Computed values

WSeTe [P-3m1] (P-3m1-ordered, unlike-pair fraction 25%) was studied in PBE+D3(BJ), where its energy relative to the P63mc order equals 4.830 meV/atom.

WMo3N4 [Cmce] was studied in LDA (VWN) (remark: doubtful: it includes the strain energy of another functional's geometry), where its energy relative to the P63mc order equals 5.626 meV/atom.

ordered Sn0.5Si0.5C [P3m1] (P3m1-ordered, unlike-pair fraction 12%) was studied in PET-OMat-S (machine-learned potential), where its energy relative to the P63mc order equals 21.94 meV/atom.

Within MACE-MPA-0+D3(BJ) (machine-learned potential), Zn2MgO3 [P3m1] (P3m1-ordered, unlike-pair fraction 17%) is found to have an energy relative to the P63mc order of 0.508 meV/atom.

Within PBEsol, ZrSiC2 [P3m1] (P3m1-ordered, unlike-pair fraction 25%) is found to have an energy relative to the P63mc order of -38.80 meV/atom.

Within MS2, WAsBr [P3m1] (remark: doubtful: it includes the strain energy of another functional's geometry) is found to have an energy relative to the P63mc order of 142.3 meV/atom.

Within HSEsol, AlGa2N3 [P3m1] (P3m1-ordered, unlike-pair fraction 17%) (remark: doubtful: it includes the strain energy of another functional's geometry) is found to have an energy relative to the P63mc order of -0.845 meV/atom.

TaSSe [P-6m2] was studied in PBE+D3(BJ), where its energy relative to the P63mc order equals 6.905 meV/atom.